The (01$\bar{1}$8) facet of Sc$_3$BiTe$_2$ [R$\bar{3}$m, no. 166] was studied in r2SCAN+rVV10, where its surface energy γ equals 0.83 J m-2. brownmillerite barium indium oxide (gap: own, wavelength: 589, thickness: 500) was studied in r2SCAN with independent particles and r2SCANh's gap, where its polarization-dependent absorption edge shift equals 0.16 eV, its absorption coefficient at 589 nm equals 0.00 per μm, its photovoltaic efficiency limit for an absorber thickness of 500 nm equals 3.6 % and its high-frequency dielectric constant ε$_∞$ in the independent-particle approximation equals 3.96.